DFT results

[PBEsol] GST (Ge2Sb2Te5) (space group Cm), (010)-oriented surface, 12.0 Å thick layer: computed minimum direct band gap = 0.304 eV [expt.: bulk Ge2Sb2Te5 (hexagonal, P-3m1): optical gap 0.5 eV]